Computed values

With DFT-HSE06, we obtain for a vacancy of Ga in wurtzite GaN (P63mc) (charge -2, spin 1/2, about Cs symmetry, nucleus: Ga with 4 N at 1.85 to 1.98 Å, 3.86 Å from the atom with the most spin, mean of 2 alike) (remark: the isotropic part lacks core polarization) a gallium-69 hyperfine parameter along the principal axis of weakest coupling of -3.87 MHz, a middle principal value of A(⁶⁹Ga) by magnitude of -4.72 MHz and a principal value of A(⁶⁹Ga) with the greatest magnitude of -4.75 MHz.
Calculations on the F_O–N_O complex in β-Ga₂O₃ (charge +1, spin 1/2, on the O site with 3 Ga at a mean 1.91 Å and the O site with 3 Ga at a mean 1.87 Å, about C1 symmetry, nucleus: Ga with 1 N at 1.93 Å and 4 O at 1.94 to 2.08 Å, 1.93 Å from the atom with the most spin) with DFT-HSE06 (remark: the isotropic part lacks core polarization) yield a gallium-69 hyperfine parameter along the principal axis of weakest coupling of -130 MHz, a middle principal value of A(⁶⁹Ga) by magnitude of -136 MHz and a principal value of A(⁶⁹Ga) with the greatest magnitude of -138 MHz.
Calculations on V_Zn in InGaZnO₄ (P2/m, #10) (Ga and Zn ordered in rows, charge +1, spin 1/2, about C1 symmetry, nucleus: Ga with 5 O at 1.86 to 2.07 Å, 2.88 Å from the atom with the most spin) with DFT-HSE06 (remark: the state is in doubt; the isotropic part lacks core polarization) yield a gallium-69 hyperfine parameter along the principal axis of weakest coupling of -29.8 MHz, a middle principal value of A(⁶⁹Ga) by magnitude of -31.0 MHz and a principal value of A(⁶⁹Ga) with the greatest magnitude of -31.9 MHz.